{"formula": "baddeleyite-type hafnia", "case": "hafnium-site beryllium (Be_{Hf}), net spin 0 μB at charge 0 and 1 μB at charge -1, in a metastable form at charge -1", "xc": "DD-r2SCAN", "remark": "it has rearranged away from the named sites; the same atoms are lower as another defect; one charge is never the lowest (negative U); the host also self-traps holes; such values missed their lab check", "vertical optical ionization energy, hole to the valence band, initial charge state 0 [eV]": 6.41}
{"formula": "α-quartz SiO2", "sg": "P3221", "case": "interstitial Fe, net spin 3 μB at charge +1 and 4 μB at charge 0, in a metastable form at charge 0", "xc": "r2SCAN meta-GGA", "remark": "such energies were too low in their lab check", "vertical absorption energy for exciting an electron from the defect at charge 0 to the conduction band [eV]": 3.61, "vertical emission energy for radiative hole capture at charge state 0 [eV]": 3.00}